Calculated properties

compound; system; theory; remark; result
Si–O bond scission in Si(OSiH3)(CH3)2–OSiH3 (low-k SiCOH cluster model) by H3PO4 together with H3O⁺ in water; extra explicit H2O: 3, etchant: 1 mol/L, preassociated, mechanism: associative; ωB97M-V/SMD//B3LYP-D4; this method missed its lab check; "relative Gibbs energy of the pre-reactive complex (25 °C, separated reactants as zero) 27.7 kJ mol⁻¹; free energy of TS1 (Si–O formation with H transfer) relative to the isolated reactants at 25 °C 80.9 kJ mol⁻¹; relative Gibbs energy of the intermediate adduct (25 °C, separated reactants taken as zero) 70.6 kJ mol⁻¹; ΔG‡ of the second TS (Si–O scission with H transfer, 25 °C) measured from the separated reactants 71.8 kJ mol⁻¹; ΔG of the product complex vs. separated reactants (25 °C) 32.3 kJ mol⁻¹"
all-amorphous HfO2-on-InGaZnO4 stack; "O atom (bonded to 1 H at 0.96 Å, 1 In at 2.23 Å and 2 Hf at 2.42 to 2.43 Å; bonded to the added H; 0.6 Å into the amorphous InGaZnO4 from the interface) at interstitial H (charge +1; 1.0 Å into the amorphous InGaZnO4 from the interface) in a stack"; HSE06 ΔSCF; "atoms' shifts narrowly missed their lab check; one small model of the interface"; core-level shift (CLS) of O 1s from its mean binding energy inside the pristine (defect-free) amorphous InGaZnO4 0.96 eV
otherwise H-covered Si(001)-2×1; "reaction Ge2H5* + H* → GeH2* + GeH4(g) (elimination from an adsorbed fragment; the group's GeH3 leaves with the other site's H, and its Ge atom bonds to that site) at the two atoms of one dimer (Si-Ge2H5 and Si-H), 2.36 nm² cell"; HSE06-D3(BJ)//r2SCAN+rVV10 with a ωB97M-V cluster correction; "not checked against measurements; a higher saddle may lie on the way; other bonds change too; the saddle covers only part of the step"; reverse energy barrier from the product state before desorption 1.36 eV
polar o-HfO2 co-doped on the cation sublattice with Ba (6.25%) and Mo (6.25%); fully relaxed, one Hf28Ba2Mo2O64 SQS, lowest unconstrained polarization switching pathway found for 32 f.u.; r2SCAN+rVV10; "not checked against measurements; the saddle is unconfirmed"; transition-state energy for polarization switching, relative to the initial polar state 5.8 meV per formula unit
indium zinc oxide (amorphous, 5 In per 1 Zn); O atom (bonded to 4 In at 2.21 to 2.23 Å), pristine structure from quench run 7; LAK on r2SCAN geometries; "such values missed their lab check; a learned potential made the glass; the sign means little, as η is near 1"; ¹⁷O quadrupole coupling constant (C_Q) 1.21 MHz
reaction SiBr* → Br* + Si* on Si-terminated ZrSi2(021) (axes c < a < b); -; optB88-vdW//rev-vdW-DF2; the same calculation in rev-vdW-DF2 missed its lab check; reaction barrier measured from the adsorbed reactant 0.44 eV
a-SiO2 surface at a coverage of 4.1 OH/nm²; band of the symmetric C-H stretch of CH3 bonded to N (one mode per cell) at the reacting site after the step (O)2Hf(NEtMe)2* + H2O → (O)2Hf(NEtMe)(OH)* + HNEtMe (earlier: Hf(NEtMe)4 binds at O-H and loses NEtMe as HNEtMe, then the grafted group loses NEtMe as HNEtMe to another O-H), 1.5 nm² supercell; PBEsol; "such values missed their lab check in r2SCAN+rVV10; one small patch, and a learned potential made the glass; the product may have lower forms"; harmonic normal-mode frequency 2893 cm-1
amorphous InGaZnO_x (In/Ga/Zn molar ratio 1/1/2); "Zn atom (bonded to 5 O; 2.92 Å from the defect) at interstitial H (charge +1; as a hydroxyl; nearest metals Zn at 2.4 Å, In at 2.6 Å, In at 2.7 Å, Zn at 2.9 Å and Zn at 3.0 Å)"; r2SCAN; "not checked against measurements; a learned potential made the glass; without the cell's charged background, about 0.2 eV higher per unit of positive charge; with the core hole its sign may differ"; "initial-state chemical shift of the Zn 1s binding energy from its mean in the defect-free film 0.25 eV; initial-state zinc 1s core-electron binding energy minus that of the same atom without the defect 0.11 eV"
interstitial O near the interface of amorphous ZrO2 on amorphous Al2O3; 5.3 Å into the amorphous ZrO2 from interface 1, bonded to 3 Zr at charge +2, bonded to 3 Zr at charge -2; r2SCAN; "one site in one model; a metastable level in HSE06; the glass itself may hold the carrier; the defect moves or rebonds away from this site; not converged with the cell's size; its depth differs with its charge; the same calculation in HSE06 missed its lab check"; +2/+1 CTL referenced to the VBM of amorphous ZrO2 0.24 eV
a-SiO_x with x = 1.75 (simulation cell: Si40O70); reaction Si-Si + HCl → Si-Cl + H-Si of one molecule with one Si-Si bond, at one 2.35 Å bond picked for a low transition state, with the attacked Si bonded to 3 O and 1 Si, and the leaving Si to 3 O and 1 Si at angles of 105°, 112° and 116° to the bond, at the transition state; r2SCAN+rVV10; "the glass is a bond-switching model; other bonds change too"; "imaginary normal-mode frequency with the remainder of the glass matrix immobilized 713 cm-1; distance d between the Si at the site of attack and the leaving Si 2.64 angstrom; d(Si–Cl) between the attacked atom and the Cl from the molecule 2.82 angstrom; Cl–H distance (Cl from the molecule, H the transferred atom) 1.81 angstrom; r(leaving Si···transferred H) 1.76 angstrom"
SrO-terminated tetragonal SrTiO3(001), hydroxylated and reconstructed, with bridging OH (two Sr each) and lattice OH, plus 1.7 adsorbed HCl per nm²; surface unit cell of 1.21 nm²; r2SCAN+rVV10; a rebuilt layer, which a real surface needn't reach; "valence band edge of the top half of the slab, referenced to the vacuum level -5.88 eV; LUMO energy of the top half of the slab with respect to the vacuum level -3.28 eV"
electron-impact dissociative ionization of gaseous Pt(OH)(acac) to neutral Pt(OH) and a rearranged acac⁺ cation, with 2 electrons leaving; acac: acetylacetonato; B2GP-PLYP-D3(BJ)//ωB97X-D3(BJ); not checked against measurements; thermochemical threshold at 0 K 11.90 eV